Q: What does transition-state theory on optB88-vdW//r²SCAN+rVV10 (no better than guessing on published processes) give for the initial uptake of MoO2Cl2 after the inhibitor 1,2,4-triazole (100 Pa; a full layer wherever it stays) on bare Mo(110) versus amorphous Si3N4 with 4.3 NH2 and 4.3 NH per nm² (precursor at 10 Pa) (remark: r2SCAN+rVV10 missed its lab check on sticking probabilities; first steps on ideal surfaces, not a film's selectivity; one patch of a glass that a learned potential made; the limits are for a further step that takes 1 s or no time; the slab has a lower form; this approach missed its lab check on selectivity; uptake on Mo(110) may be too high)?
A: The lower limit of log_10[R$_{uptake}$(Mo(110))/R$_{uptake}$(Si$_3$N$_4$)] at 550 °C is 4.7 and the upper limit of log10 of the uptake rate on Mo(110) over that on Si$_3$N$_4$ at 550 °C is 7.3.